We ran r²SCAN on TiW3Ni2B4 (Pmm2) and found that its E_form is -0.6 eV atom⁻¹.
We ran HSE06 on PbK2O3 (#12) and found that its theoretical E_g^dir is 2.60 eV.